Computed values

D019 Ti3In [P63/mmc], Sn substituting for In, 1 in 6 by PET-OMat-S (machine-learned potential) => substitution energy -0.68 eV
Zn2HfO4 [Imma], B substituting for Zn (4-fold site), 1 in 8 by r2SCAN => substitution energy 2.23 eV